DFT results

- hexagonal FGaHfN2 in P-6m2, no. 187: DFT (PBEsol) hole mass (harmonic mean over directions) 0.262 m_e